Simulation summary

| Compound | Space group | Theory | Lowest optical-branch frequency at the BZ center (negative for an imaginary mode) [cm⁻¹] |
|---|---|---|---|
| C1 Hf2 N3 Zr2 | R3m | PET-OMat-S (machine-learned potential) | 87.25 |
| Au2 Cu1 Sb2 | I4/mmm | PET-MAD-S 1.6 (machine-learned potential) | -54.55 |